Simulation summary

RPBE//r2SCAN+rVV10 gives the reaction Hf(OH)2* + 2 F* → Hf vacancy + HfF2(OH)2(g) at a top Hf atom (originally bonded to 6 F) on (100) HfF$_{4}$ (surface area of 1.52 nm² per cell) (remark: not checked against measurements) an E$_{des}$ of the etch product of 1.28 eV. r2SCAN+rVV10 gives the reaction Sn(Me2amd)* + 3 F* → Sn vacancy + SnF3(Me2amd)(g) (Me2amd = N,N'-dimethylacetamidinate) at a top Sn atom (originally bonded to 5 O and 1 F) on fluorinated rutile SnO$_{2}$(110) surface with F coverage of 9.3 nm⁻² (surface area of 1.29 nm² per cell) (remark: not checked against measurements; sensitive to the slab's thickness) an E$_{des}$ of the etch product of 5.54 eV. HSE06-D3(BJ)//r2SCAN+rVV10 gives the reaction Cd(OCH3)* + F* → Cd vacancy + CdF(OCH3)(g) at a top Cd atom (originally bonded to 7 F) on CdF2(111) (1.50 nm² cell) (remark: not checked against measurements; a state may be metastable) an E$_{des}$ of the etch product of 4.36 eV. r2SCAN+rVV10 gives the reaction AlCl3(N2H4)2* + 3 H* (on O) → Al vacancy holding 3 H + AlCl3(N2H4)2(g) at a top Al atom (originally bonded to 3 O) on clean α-Al$_{2}$O$_{3}$(0001) (surface area of 1.37 nm² per cell) (remark: not checked against measurements; a state may be metastable) an E$_{des}$ of the etch product of 4.03 eV. RPBE//r2SCAN+rVV10 gives the reaction Pb(Me2amd)* + F* → Pb vacancy + PbF(Me2amd)(g) (Me2amd = N,N'-dimethylacetamidinate) at a top Pb atom (originally bonded to 7 F) on (111) face of β-PbF$_{2}$ (surface area of 1.35 nm² per cell) (remark: not checked against measurements; may include a rearrangement of the surface; the vacancy's form may be peculiar to r2SCAN+rVV10) an E$_{des}$ of the etch product of 0.77 eV. HSE06-D3(BJ)//r2SCAN+rVV10 predicts that the reaction Al(PMe3)* + 3 F* → Al vacancy + AlF3(PMe3)(g) at a top Al atom (originally bonded to 6 F) on 6-coordinate surface site on α-AlF$_{3}$(01$\bar{1}$2) (surface area of 1.92 nm² per cell) (remark: not checked against measurements; a state may be metastable) has an E$_{des}$ of the etch product of 5.44 eV. HSE06-D3(BJ)//r2SCAN+rVV10 gives the reaction La(CF3COO)3* → La vacancy + La(CF3COO)3(g) at a top La atom (originally bonded to 8 Cl) on LaCl3(10-10) (1.96 nm² cell) (remark: not checked against measurements) an E$_{des}$ of the etch product of 5.04 eV. r2SCAN+rVV10 gives the reaction Hf(acac)3* + F* → Hf vacancy + HfF(acac)3(g) at a top Hf atom (originally bonded to 6 F; already out on the surface, 6.3 Å from its lattice site) on fluorine-terminated m-HfO$_{2}$($\bar{1}$11) with a F surface density of 18.3 nm⁻² (after surface restructuring, in a cell of 1.31 nm²) (remark: not checked against measurements; crowded by its periodic images; the surface has many rebuilt forms, and lower ones may exist; the surface is metastable, as it has a lower form) an E$_{des}$ of the etch product of 4.17 eV. rev-vdW-DF2//r2SCAN+rVV10 predicts that the reaction NiI2* → Ni vacancy + NiI2(g) at a top Ni atom (originally bonded to 5 F) on (110) NiF$_{2}$ (surface area of 1.20 nm² per cell) (remark: not checked against measurements; its electronic state is in doubt) has an E$_{des}$ of the etch product of 2.67 eV. rev-vdW-DF2//r2SCAN+rVV10 gives the reaction Hf(acac)2* + 2 F* → Hf vacancy + HfF2(acac)2(g) at a top Hf atom (originally bonded to 6 F) on a-HfOF$_{2}$ (surface area of 1.39 nm² per cell) (remark: not checked against measurements; a state may be metastable; one site of one small amorphous model) an E$_{des}$ of the etch product of 2.52 eV. HSE06-D3(BJ)//r2SCAN+rVV10 gives the reaction Zr(CH3COO)4* → Zr(CH3COO)4(g) at the added Zr atom (originally bonded to 6 F) on β-ZrF$_{4}$(100) bearing one additional ZrF$_{4}$ unit (surface area of 1.54 nm² per cell) (remark: not checked against measurements; a state may be metastable) an E$_{des}$ of the etch product of 3.36 eV. RPBE//r2SCAN+rVV10 gives the reaction Ba(OCH3)2* → Ba vacancy + Ba(OCH3)2(g) at a top Ba atom (originally bonded to 7 F) on (111) BaF$_{2}$ (surface area of 1.48 nm² per cell) (remark: not checked against measurements) an E$_{des}$ of the etch product of 3.73 eV. RPBE//r2SCAN+rVV10 predicts that the reaction CoCl2(py)2* + 2 H* (on O) → Co vacancy holding 2 H + CoCl2(py)2(g) (py = pyridine) at a top Co atom (originally bonded to 5 O) on clean CoO(100) surface (surface area of 1.42 nm² per cell) (remark: not checked against measurements; a state may be metastable; a structure isn't fully relaxed) has an E$_{des}$ of the etch product of -0.47 eV.